Calculated properties

Q: What does PBEsol give for the band of the O-H stretch of OH bonded to three Al (7 modes per cell) on hydroxyl-covered α-Al₂O₃(0001) with terminal OH at 5.1/nm² and bridge-bonded OH at 5.1/nm² (lateral cell size 1.4 nm²) (remark: such values missed their lab check in r2SCAN+rVV10)?
A: The intensity-weighted harmonic frequency ΣI_iω_i/ΣI_i is 3502 cm-1.

Q: What does PBEsol give for the band of the symmetric Si-H stretch of SiH3 bonded to Si (one mode per cell) at the reacting site after the step Si2H6(g) → Si2H5* + H* (at the two atoms of one dimer (bare Si and bare Ge)) on otherwise H-terminated Si(001)-2×1 (lateral cell size 2.4 nm²) (remark: the product may have lower forms)?
A: The wave number (harmonic) is 2117 cm-1.